Calculated properties

[DFT (PBEsol)] monoclinic TaVH(0 1 0) surface (space group Cm, monoclinic), 6.4 Å thick: work function = 3.80 eV